Formula, Symmetry, System, lab value, Method, Remark, Result
rhombohedral ScBiSb₂Te₆, "R3m, #160", "Hf_{Bi} center, 1 in 4", -, DFT-PBEsol, "doubtful: the moment doesn't fit the electron count, so bands are partly filled on this k-mesh", total spin magnetic moment of the cell 0.771 Bohr magnetons; largest atomic spin magnetic moment 0.368 Bohr magnetons
cubic MgRhCoSi (magnesium rhodium cobalt silicide), "F4̄3m, #216", "(110) facet, 6.2 Å film", -, DFT-r2SCAN, -, average DOS within approximately ±0.2 eV of the Fermi level 0.651 states/eV per atom
TiCu3Te3Se, R3m, "S substituting for Te, 1 in 12", -, DFT (LDA), -, average DOS within approximately ±0.4 eV of the Fermi level 0.625 states/eV per atom
orthorhombic Sc-Co-In compound Sc₅Co₂In₄(100) surface, "Pbam, #55", 11.2 Å film, -, r2SCAN+rVV10, -, average DOS within approximately ±0.2 eV of the Fermi level 0.630 states/eV per atom
monoclinic Au-Ag-In compound Au₇Ag₂In₂(110) surface, "C2/m, #12", 18.6 Å film, -, DFT-r2SCAN, -, average DOS within approximately ±0.2 eV of the Fermi level 0.284 states/eV per atom
monoclinic Ca₂Fe₂Ge₂N(010) surface, "C2/m, #12", 9.8 Å film, -, DFT-PBEsol, -, γ_surf 1.68 J/m²
PdAl3, Pnma, "(100) surface, 16.8 Å film", -, DFT (LDA), -, electron work function 4.12 eV
hexagonal Ti₄InBiN₂ (titanium indium bismuth nitride), "P6̄m2, #187", -, -, DFT-PBEsol, -, volume 14.7 Å^3/atom
tetragonal Ru-Rh-Al compound Ru₂RhAl₃, "P4/mmm, #123", -, -, MS-B86bl, -, average DOS within approximately ±0.4 eV of the Fermi level 0.567 states/eV per atom
CaPt2O4, P42/mmc, "neutral Pt-on-Ca antisite, 28-atom cell, from the pure elements", -, DFT-PBEsol, -, E_f 7.47 eV
tetragonal Rh-Sn compound RhSn₄(001) surface, "I4₁/acd, #142", 17.4 Å film, -, vdW-DF3-opt2, doubtful: it includes the strain energy of another functional's geometry, γ_surf 0.66 J/m²
monoclinic WMo₂S₃Te₃, "Cm, #8", -, -, rVV10, without LO-TO splitting, maximum zone-center phonon frequency (no LO-TO splitting) 383 1/cm
orthorhombic Co-Cu compound Co₂Cu₅(100) surface, "Immm, #71", 6.1 Å film, -, DFT-r2SCAN, -, γ_surf 1.91 J/m²
orthorhombic GaAlSe₃ (gallium aluminum selenide), "Cmc2₁, #36", -, -, PBEsol+D3, doubtful: it includes the strain energy of another functional's geometry, ΔE_f -0.71 eV/atom
orthorhombic RbFeS₂ (rubidium iron sulfide), "Immm, #71", "Mg_{Fe} center, 1 in 8", -, DFT-r2SCAN, -, ΔE_sub -0.14 eV
tetragonal Ti-Mo-Zn compound Ti₅MoZn₄(110) surface, "P4/mmm, #123", 4.5 Å film, -, HISS, doubtful: it includes the strain energy of another functional's geometry, γ_surf 2.03 J/m²
Sr4Pt2Cd6Al7Ga, I-42m, -, -, DFT-r2SCAN, -, volume 22.9 Å^3/atom
orthorhombic Ta-Ir compound TaIr, "Pmma, #51", "Pt_{Ir} center (site 2 of 2), 1 in 12", -, r2SCAN+rVV10, -, ΔE_sub -0.18 eV
rhombohedral FrOsF₆ (francium osmium fluoride), "R3̄, #148", "(112̄0) facet, 8.1 Å film", -, DFT-r2SCAN, -, largest atomic spin magnetic moment 1.658 Bohr magnetons
rhombohedral Sc-Pt-Zn-Ga compound Sc₄PtZn₂Ga, "R3̄m, #166", -, -, DFT-r2SCAN, -, average DOS within approximately ±0.4 eV of the Fermi level 0.514 states/eV per atom
orthorhombic Zn₂Cl₃Br, "Pmm2, #25", "Se_{Cl} center (site 3 of 3), 1 in 12", -, r2SCAN+D4, doubtful, calculated widest gap in the density of states around E_F 2.268 eV
monoclinic ZnBi₂F₈ (zinc bismuth fluoride), "C2/m, #12", "(010) facet, 3.7 Å film", -, r2SCAN+D3(BJ), -, E_vac − E_VBM 7.75 eV
monoclinic Ag-Cu compound AgCu₉(100) surface, "C2/m, #12", 4.0 Å film, -, DFT-HSE06, -, electron work function 4.14 eV
scheelite-type lutetium phosphate, -, "V_{O}⁰ center, 24-atom cell, from the pure elements", -, SevenNet-0 (machine-learned potential), -, E_f 5.12 eV
tetragonal Gd-Ag-Zn compound Gd₂AgZn, "P4/mmm, #123", -, -, BEEF-vdW, -, magnetization M 3.66 μ_B/atom
cubic BaZn₃P₃ (barium zinc phosphide), "Pm3̄n, #223", -, -, DFT-r2SCAN, -, average DOS within approximately ±0.4 eV of the Fermi level 0.173 states/eV per atom
Ca2AgO6At, R3, "Se substituting for At, 1 in 4", -, PET-MAD-S 1.6 (machine-learned potential), -, ΔE_sub -1.31 eV
monoclinic cobalt digermanide(100) surface, "C2/m, #12", 10.8 Å film, "bulk CoGe2 (phase not stated): band gap = 0 eV (metallic, no gap)", DFT-HSE06, -, calculated electronic band gap 0.00 eV
delta-Pd₂Al₃, -, "Zr_{Al} center (6-fold site), 5.56% Zr", -, DFT-PBEsol, -, average DOS within approximately ±0.4 eV of the Fermi level 0.286 states/eV per atom
orthorhombic Pb₄SnS₃Se₂, "Imm2, #44", "Ge_{Pb} center (site 4 of 4), 1 in 12", -, PET-OMat-S (machine-learned potential), -, ΔE_sub 0.84 eV
tetragonal Ti-Rh-Ga compound TiRh₅Ga₄(110) surface, "P4/mmm, #123", 6.2 Å film, -, DFT-r2SCAN, -, electron work function 4.70 eV
rhombohedral Mg-La-Zn compound Mg₃La₂Zn₃, "R3m, #160", "Al_{Zn} center (site 1 of 3), 1 in 12", -, DFT-HSE06, -, ΔE_sub 0.14 eV